Simulation summary

Crystal; Space group; Theory; net spin moment [μ_B/atom]
Au1 Ba1 P1; I4₁md; PBE; 0.0
Li7 P5; P-43m; LAK; 0.0
Al1 Br1 Te1; P2₁/c; r2SCAN+rVV10; 0.0
Ac2Co17; R-3m; PBE; 1.4
Ca1 O6 Sr2 W1; I4/m; r2SCAN+rVV10; 0.0
alpha-ZnP2O6; C2/c; r2SCAN+rVV10; 0.0
Br9 Mo2 Tl3; P1; r2SCAN+rVV10; 0.0
Ag1 Au1 S1; I4₁/amd; r2SCAN; 0.0
Au1 La2; Pnma; r2SCAN+rVV10; 0.0
B1 Ca2 Re2 Si2; I4/mmm; r2SCAN; 0.0
RbBeH₃ perovskite; -; r2SCAN; 0.0
H3 O3 Pb1; R3; r2SCAN+rVV10; 0.0